Simulation summary

monoclinic Co₃TiO₅ (cobalt titanium oxide) (C2, No. 5) was studied in r2SCAN+U (remark: the magnetic order is undecided), where its magnetization equals 0.00 T and its energetic preference for ferromagnetism over the lowest-lying alternative ordering equals -19.7 meV per magnetic atom.